{"compound": "amorphous In-Ga oxide (In:Ga = 1:1)", "system": "O atom (bonded to 1 In and 2 Ga; 2.75 Å from the defect) at an O vacancy holding one H (charge +1; as H on metal; the missing O was bonded to 2 In and 1 Ga; nearest metals Ga at 1.7 Å, In at 2.2 Å, In at 2.3 Å, In at 3.6 Å and In at 3.7 Å)", "method": "HSE06 on r²SCAN geometries", "remark": "such values missed their lab check; a learned potential made the glass", "¹⁷O C_Q [MHz]": 6.21}
{"compound": "non-crystalline Ga-Zn oxide of metal composition Ga:Zn = 2:1", "system": "O atom (bonded to 3 Ga; 3.78 Å from the defect) at interstitial H (charge +1; as a hydroxyl; nearest metals Ga at 2.4 Å, Zn at 2.5 Å, Ga at 2.6 Å, Ga at 3.0 Å and Ga at 3.1 Å)", "method": "HSE06 on r²SCAN geometries", "remark": "such values missed their lab check; a learned potential made the glass", "¹⁷O C_Q [MHz]": 5.72}
{"compound": "non-crystalline Ga-Zn oxide of metal composition Ga:Zn = 1:2", "system": "O atom (bonded to 3 Ga; 2.34 Å from the defect) at an O vacancy holding two H (charge +2; as one H on metal and a hydroxyl; the missing O was bonded to 2 Ga and 1 Zn; nearest metals Ga at 1.9 Å, Ga at 1.9 Å, Ga at 2.9 Å, Zn at 3.0 Å and Zn at 3.3 Å)", "method": "r²SCAN", "remark": "such values missed their lab check; a learned potential made the glass", "¹⁷O C_Q [MHz]": 6.31, "η (EFG)": 0.64}
{"compound": "non-crystalline Ga-Zn oxide of metal composition Ga:Zn = 1:1", "system": "O atom (bonded to 2 Ga and 1 Zn; 3.04 Å from the defect) at interstitial H (charge -1; as H on metal; nearest metals Zn at 1.6 Å, Zn at 1.8 Å, Ga at 3.1 Å, Ga at 3.2 Å and Zn at 3.3 Å)", "method": "r²SCAN", "remark": "such values missed their lab check; a learned potential made the glass; usually not the lowest form at this charge", "¹⁷O C_Q [MHz]": 4.11, "η (EFG)": 0.46}
{"compound": "amorphous mixed oxide of indium, gallium and zinc in the atomic proportions 5:1:6", "system": "O atom (bonded to 1 In and 3 Zn; 3.11 Å from the defect) at an O vacancy (charge +2; the missing O was bonded to 2 In and 2 Zn; nearest metals In at 2.2 Å, Zn at 2.5 Å, Zn at 2.5 Å, Zn at 2.9 Å and Zn at 3.2 Å)", "method": "LAK on r²SCAN geometries", "remark": "such values missed their lab check; a learned potential made the glass; includes a lasting rearrangement of the glass; the sign means little, as η is near 1", "¹⁷O C_Q [MHz]": 1.67}
{"compound": "amorphous mixed oxide of indium, gallium and zinc in the atomic proportions 3:1:2", "system": "O atom (bonded to 3 In and 1 Ga; 3.69 Å from the defect) at interstitial H (charge -1; as a hydroxyl; nearest metals Ga at 2.6 Å, In at 2.7 Å, In at 2.7 Å, Zn at 2.8 Å and Zn at 2.8 Å)", "method": "LAK on r²SCAN geometries", "remark": "such values missed their lab check; a learned potential made the glass; metals trap two of the electrons, and in HSE06 such forms are almost never as stable as charge +1; includes a lasting rearrangement of the glass", "¹⁷O C_Q [MHz]": 2.26}
{"compound": "non-crystalline In-Ga oxide of metal composition In:Ga = 1:2", "system": "O atom (bonded to 2 In and 2 Ga; 2.68 Å from the defect) at an O vacancy holding one H (charge -1; as H on metal; the missing O was bonded to 3 Ga; nearest metals Ga at 1.9 Å, Ga at 2.2 Å, Ga at 2.5 Å, Ga at 2.5 Å and Ga at 2.9 Å)", "method": "HSE06 on r²SCAN geometries", "remark": "such values missed their lab check; a learned potential made the glass; metals trap two of the electrons, and in HSE06 such forms are almost never as stable as charge +1; includes a lasting rearrangement of the glass", "¹⁷O C_Q [MHz]": -1.98}
{"compound": "amorphous In-Ga-Zn oxide (In:Ga:Zn = 2:3:1)", "system": "O atom (bonded to 3 Ga and 1 Zn; to 1 In and 3 Ga without the defect; 3.01 Å from the defect) at interstitial H (charge -1; as a hydroxyl; nearest metals Ga at 2.3 Å, Ga at 2.4 Å, In at 2.7 Å, In at 2.8 Å and In at 3.0 Å)", "method": "HSE06 on r²SCAN geometries", "remark": "such values missed their lab check; a learned potential made the glass; metals trap two of the electrons, and in HSE06 such forms are almost never as stable as charge +1; includes a lasting rearrangement of the glass", "¹⁷O C_Q [MHz]": 2.13}
{"compound": "amorphous mixed oxide of indium, gallium and zinc in the atomic proportions 10:1:1", "system": "O atom (bonded to 3 In and 1 Zn; 3.53 Å from the defect) at interstitial H (charge -1; as a hydroxyl; nearest metals In at 2.3 Å, Zn at 2.4 Å, In at 2.5 Å, In at 2.7 Å and In at 2.9 Å)", "method": "LAK on r²SCAN geometries", "remark": "such values missed their lab check; a learned potential made the glass; it may ionize in a larger cell; metals trap two of the electrons, and in HSE06 such forms are almost never as stable as charge +1; includes a lasting rearrangement of the glass", "¹⁷O C_Q [MHz]": -2.82}
{"compound": "amorphous InGaZnO₄ quenched at 3 K/ps", "system": "O atom (bonded to 2 Ga and 1 Zn at 1.80 to 2.00 Å), defect-free, quenched sample 6", "method": "LAK on r²SCAN geometries", "remark": "such values missed their lab check; a learned potential made the glass", "¹⁷O C_Q [MHz]": 5.10}
{"compound": "amorphous mixed oxide of indium, gallium and zinc in the atomic proportions 1:1:2", "system": "O atom (bonded to 2 In, 1 Ga and 1 Zn; 3.91 Å from the defect) at an O vacancy with one H 2.4 Å away (charge -1; as H on metal; the missing O was bonded to 1 In, 1 Ga and 2 Zn; the metals nearest to the vacant site are Zn at 1.5 Å, Zn at 1.6 Å, In at 2.0 Å, Ga at 3.0 Å and Ga at 3.6 Å)", "method": "HSE06 on r²SCAN geometries", "remark": "such values missed their lab check; a learned potential made the glass; it may ionize in a larger cell; metals trap two of the electrons, and in HSE06 such forms are almost never as stable as charge +1; includes a lasting rearrangement of the glass", "¹⁷O C_Q [MHz]": 2.41}
{"compound": "non-crystalline In-Zn oxide of metal composition In:Zn = 5:1", "system": "O atom (bonded to 4 In at 2.11 to 2.25 Å), defect-free, quenched sample 7", "method": "LAK on r²SCAN geometries", "remark": "such values missed their lab check; a learned potential made the glass", "¹⁷O C_Q [MHz]": 2.00}